HISS predicts that Tl3In2I5 (110) (space group C2/m) (9.2 Å film) has a computed E_g^dir of 2.941 eV.

HSE06+D3 gives Bi2STeI2 (space group Pm) a computed E_g^dir of 2.193 eV.

HSEsol+SOC predicts that Hg3S2Se (11-20) (space group P3m1) (4.2 Å film) has a computed E_g^dir of 1.960 eV.

hybrid DFT (HSE06) gives the (110) surface of Ta2Co2AlSb (space group I-42d) (10.2 Å film) a computed E_g^dir of 0.216 eV.

HISS predicts that fluorite CaF2 (311) (11.5 Å film) has a computed E_g^dir of 8.547 eV. Experimentally, bulk CaF2 (fluorite, Fm-3m) has a smallest direct gap of 11.7 eV (single crystal, Γ15-Γ1 interband transition, above exciton peak, reflection spectra).

hybrid DFT (HSE06) predicts that the (10-10) surface of RbAgF2 (space group R-3m) (5.9 Å film) has a computed E_g^dir of 3.530 eV.

DFT (r2SCAN) gives Pb2SnS3 (010) (space group Imm2) (8.8 Å film) a computed E_g^dir of 0.576 eV.

hybrid DFT (HSE06) gives Cd3SnSe4 (100) (space group I-42m) (6.2 Å film) a computed E_g^dir of 1.721 eV.

hybrid DFT (HSE06) gives ScTiTaO6 (100) (space group P42nm) (4.7 Å film) a computed E_g^dir of 5.040 eV.

DFT (PBEsol) gives Ra2MgF6 (space group I4/mmm) a computed E_g^dir of 6.428 eV.

DFT (PBEsol) predicts that K3F2Br (010) (space group Immm) (13.1 Å film) has a computed E_g^dir of 3.899 eV.

r2SCAN+SOC gives the (010) face of imiterite (Ag2HgS2) (space group P21/c) (11.8 Å film) a computed E_g^dir of 1.148 eV.